First-principles data

| Formula | Space group | Case | Theory | Remark | Result |
|---|---|---|---|---|---|
| TiAuZn2 | F-43m | (110) surface, 6.6 Å film | r²SCAN | - | density of states within about 0.2 eV of the Fermi level 0.706 states/eV per atom |
| strontium silver gallium sulfide (SrAg2GaS4) | - | (100) slab, about 10 Å thick (on the ordered crystal's own axes), with Te for the outermost S | HSE06 | - | density of states within about 0.2 eV of the Fermi level 0.382 states/eV per atom |
| Sc4RhPd3 | P4/mmm | - | r²SCAN | - | density of states within about 0.2 eV of the Fermi level 0.533 states/eV per atom |
| Ir-Co-Pt compound Ir2CoPt | P4mm | (110)-oriented surface, 3.8 Å film | vdW-DF2 | - | density of states within about 0.2 eV of the Fermi level 1.567 states/eV per atom; spin polarisation near the Fermi level -19.24 %; largest spin moment on one atom 1.452 μB |
| zinc niobium fluoride (ZnNbF6) | P312 | (11-20)-oriented surface, 7.5 Å film | HSEsol | - | density of states within about 0.2 eV of the Fermi level 0.605 states/eV per atom |
| Mg-Fe-Ir compound MgFeIr2 | Fm-3m | (110)-oriented surface, 6.4 Å film | PBEsol | - | density of states within about 0.2 eV of the Fermi level 1.052 states/eV per atom; spin polarisation near the Fermi level 5.11 %; largest spin moment on one atom 2.788 μB; magnetocrystalline anisotropy (positive for an easy axis) 1.842 meV/atom; magnetocrystalline anisotropy per area of the film (positive for an easy axis) 13.76 mJ/m²; orbital moment of the most magnetic element 0.115 μB |
| tantalum niobium tungsten silicide (TaNbWSi6) | Fmm2 | (110)-oriented surface, 8.0 Å film | mBEEF | - | density of states within about 0.2 eV of the Fermi level 0.390 states/eV per atom |
| Ta-Nb compound Ta9Nb2 | C2/m | (100)-oriented surface, 7.7 Å film | rev-vdW-DF2 | - | density of states within about 0.2 eV of the Fermi level 1.221 states/eV per atom |
| Ti3Ni2Si4 | C2/m | (001) surface, 6.8 Å film | AM05 | - | density of states within about 0.2 eV of the Fermi level 0.774 states/eV per atom |
| Ti-Cr-Co compound Ti2CrCo | Fm-3m | (110)-oriented surface, 8.4 Å film | PBEsol | - | density of states within about 0.2 eV of the Fermi level 1.055 states/eV per atom; spin polarisation near the Fermi level -23.51 %; largest spin moment on one atom 2.416 μB |
| Pu-Ga compound Pu3Ga | Pm-3m | (111)-oriented surface, 10.3 Å film | EV93 | not the ground state | density of states within about 0.2 eV of the Fermi level 2.796 states/eV per atom; spin polarisation near the Fermi level 83.37 %; largest spin moment on one atom 5.744 μB |
| tungsten tin sulfide (WSnS4) | Pmmn | two-dimensional structure, 2 layers | vdW-DF3-opt1 | - | density of states within about 0.2 eV of the Fermi level 0.340 states/eV per atom |